First-principles data

Within r²SCAN, C15 NbCo2 in Fd-3m is found to have a maximum on-site magnetic moment of 1.60 Bohr magnetons, a magnetic polarization J of 1.00 T, an absolute value of the spin polarization at EF of 4 % and a ferromagnetic stabilization energy relative to the lowest competing magnetic order of 67 meV per magnetic atom.
Within r²SCAN, Fe4Ti2O9 in Cc is found to have an enthalpy of formation of -2.3 eV atom⁻¹.
Within r²SCAN, Li1 O2 Sc1 in R3̄m is found to have a density ρ of 3.44 g/cm3, a decomposition energy ΔEd (compound minus competing phases) of 44 meV per atom and an E_coh per atom of 6.03 eV atom⁻¹.
AgGaTe2 in I-42d was studied in HSEsol, where its magnetic moment equals 0.0 μ_B/atom.